r2SCAN+rVV10, quasi-harmonic to first order run on Ag2Br4Zn (Fd-3m) finished: mean linear thermal expansion coefficient at room temperature from r2SCAN = 14.5 ppm/°C, mean linear CTE (300–1000 K, r2SCAN) = 14.8 ppm/°C, average Grüneisen parameter at room temperature (r2SCAN) = 1.24
r2SCAN run on CuCr2O7 (C2/c) (remark: the magnetic order is undecided) finished: magnetic moment per atom = 0.0 μ_B/atom
PBE run on Cs2Ga4Li2Pt3(0001) (P-3m1) finished: work function Φ = 2.0 eV
VASP (PBEsol with hybrid band edges) run on WSe2 doped to 10^20.3 cm⁻³ with niobium and grown at 480 °C with the anion chemical potential a fraction 0.7 of the way from the anion-poor to the anion-rich limit finished: log₁₀ of the valence-band hole concentration in cm⁻³ = 20.30, E_A − E_V = 0.139 eV, μ − μ_sat = 0.0733 eV